Formula; Case; Method; Restoring force on the TiH group at t = 8.8 fs [eV/Å]; Restoring force on the TiH group at t = 19.1 fs [eV/Å]; Restoring force on the TiH group at t = 29.49 fs [eV/Å]; Restoring force on the TiH group at t = 42.99 fs [eV/Å]; Restoring force on the TiH group at t = 60.99 fs [eV/Å]; Restoring force on the TiH group at t = 81.99 fs [eV/Å]
H-modified TiN(100) (8.4 H nm⁻² added to the bare surface); recoil ejection of TiH from the surface, centre-of-mass kick of 8.8 eV on TiH along the outward normal, anchored by 4 Ti-N and 1 Ti-H bonds, Ti lying 2.78 Å under the highest atom, 0.71 nm² cell, 0 K, one trajectory; r2SCAN molecular dynamics; 2.89; 3.51; 3.65; 2.93; 1.46; 0.88